F-modified Cu(111) (4.6 F nm⁻² added to the bare surface), recoil ejection of Cu from the surface, one trajectory following a 5.57 eV push of Cu directly away from the surface along its normal, 9 Cu-Cu and 1 Cu-F bonds holding it, 1.45 Å beneath the uppermost atom, 0.66 nm² cell at 0 K by r2SCAN molecular dynamics (remark: may be off, as the trajectory didn't conserve energy well) → net upward shift of the copper atom 126.94 fs into the trajectory 3.50 Å, net upward shift of the copper atom 162.9 fs into the trajectory 4.02 Å